Computed values

compound	case	functional	remark	result
interstitial oxygen in amorphous indium zinc oxide (In:Zn = 5:1)	per-site values, averaged	HSE06 (relaxed in HSE06)	a learned potential made the glass; not checked against measurements, and a related check on crystals missed	charge-state transition level (0/−) under the CBM 0.02 eV; charge-state transition level (−/2−) under the CBM 0.88 eV; charge-state transition level (0/2−) referenced to the VBM 1.49 eV; charge-state transition level (0/−) referenced to the VBM 1.93 eV; charge-state transition level (−/2−) referenced to the VBM 1.07 eV
bare Cu(111)	band of the bend of CH bonded to two C (mixed with the C-C stretch of CH bonded to two C; the highest in wavenumber of 8 such; 2 modes per cell) at the reacting site after the step aniline → NHPh* + H* (aniline dissociates at a bond to H), 0.9 nm² cell	rev-vdW-DF2	not checked against measurements; the product may have lower forms	I_IR per cell (E ⊥ surface) 3.6 km/mol
gas-phase reaction AlH2(CH2CHCH2) → AlH(CH2CHCH2) + H	-	ωB97M-V//PBE0-D3(BJ)	not checked against measurements	molar enthalpy of reaction at 298 K 348.9 kJ/mol
reaction Ru(C6H6)(tmm)* + O* → Ru(cyclo[CCHCHCHCHCH])(tmm)* + OH* on Ru(0001)	tmm: trimethylenemethane	optB88-vdW//rev-vdW-DF2	this method puts whole depositions too far uphill	reaction energy at infinite separation of the adsorbed species -2.17 eV
the aqueous cleavage of the Si-O bond of SiH2(SiH3)-OH (a cluster model of silicon) by HF	3 further explicit waters, etchant at 1 mol/L, associative path	LC-ωPBE-D3(BJ)/SMD//B3LYP-D4	this method missed its lab check; the change with temperature is unreliable	per-bond log10 TST rate (rate in s⁻¹) for 1 M etchant at T = 80 °C 3.0
low-density amorphous InGaZnO4 (5.24 g/cm³)	Ga atom (bonded to 4 O; 3.10 Å from the defect) at interstitial H (charge -1; as a hydroxyl; nearest metals Ga at 2.4 Å, Zn at 2.5 Å, Ga at 3.1 Å, Ga at 3.6 Å and Zn at 3.6 Å)	HSE06 on r2SCAN geometries	such values missed their lab check; a learned potential made the glass; it may ionize in a larger cell; metals trap two of the electrons, and in HSE06 such forms are almost never as stable as charge +1; includes a lasting rearrangement of the glass	gallium-71 quadrupolar coupling C_Q -15.3 MHz
Si0.5Ge0.5(100)-(2×1), with one H on each dimer atom	reaction BuSH → SBu* + H* (by S-H scission, opening one of the surface's Si-Ge bonds; BuSH = butanethiol), 1.22 nm² cell, gas at 10 Pa	transition-state theory on r2SCAN+rVV10	this method missed its lab check on sticking probabilities; a higher saddle may lie on the way; one random arrangement of the alloy; the saddle covers only part of the step	Arrhenius activation energy for reaction from the adsorbed state (250 °C) 1.15 eV; log10 of the attempt frequency for reaction from the adsorbed state in s⁻¹ at 250 °C 11.5; decadic logarithm of the rate coefficient in s⁻¹ for reaction out of the adsorbed state at 250 °C 0.4; log10 of the back-reaction rate constant in s⁻¹ at 250 °C -1.9; base-10 logarithm of the per-site forward rate in s⁻¹ at 250 °C, assuming no reverse reaction -9.1
Si(nPr)(OMe)3 adsorbed on hydroxylated monoclinic HfO2(-111), with 2.3 terminal OH and 2.3 bridging OH per nm²	associative (non-dissociative) adsorption at 0.76 nm⁻²	rev-vdW-DF2//r2SCAN+rVV10	not checked against measurements	adsorption energy (negative if bound) -1.86 eV
amorphous indium gallium oxide with an atomic In:Ga ratio of 1:2	O atom (of a hydroxyl; neighbours In at 2.11 Å (which has 6 O), In at 2.24 Å (5 O); H at 0.976 Å; 0.98 Å from the defect) at interstitial H (charge -1; as a hydroxyl; nearest metals In at 2.6 Å, In at 2.7 Å, Ga at 2.9 Å, Ga at 3.0 Å and Ga at 3.2 Å)	r2SCAN ΔSCF	a learned potential made the glass; metals trap two of the electrons, and in HSE06 such forms are almost never as stable as charge +1; includes a lasting rearrangement of the glass; without the cell's charged background, about 0.2 eV higher per unit of positive charge	O 1s BE shift vs. mean O BE of the defect-free film 0.40 eV
the gas-phase dissociative electron attachment e⁻ + ZnMe(nPr) → Zn(nPr) + CH3⁻	-	r2SCAN-D4//ωB97X-D3(BJ)	not checked against measurements	thermochemical reaction threshold ΔE(0 K) 2.99 eV
GaMe3 adsorbed on hydroxylated bixbyite Y2O3(111), with 3.1 bridging OH per nm²	associative (non-dissociative) adsorption at 0.52 nm⁻²	rev-vdW-DF2//r2SCAN+rVV10	not checked against measurements	adsorption energy (negative if bound) -1.63 eV
MoCl5 adsorbed on the clean α-Al2O3(0001) surface	associative (non-dissociative) adsorption at 0.73 nm⁻²	r2SCAN+rVV10	not checked against measurements; partly dissociated, with a bond stretched by over 18%; at best metastable, as a reacted form is lower in r2SCAN+rVV10; a bond of the surface opens	adsorption energy (negative if bound) -3.12 eV